Calculated properties

one Mo adatom on the Cu(110) surface biaxially compressed by 3% by r2SCAN+rVV10 (remark: the adatom is metastable, as it's lower once it enters or rearranges the surface; the adatom is partly embedded, or the surface buckles under it) -> shortest distance to an Cu atom at the most stable adsorption site 2.53 angstrom, height above the topmost atom of the clean surface at the most stable adsorption site 0.86 angstrom, QTAIM (Bader) charge at the minimum-energy site 0.45 e, abs(m$_s$) of the adatom from Hirshfeld partitioning, lowest-energy adsorption site 3.00 μB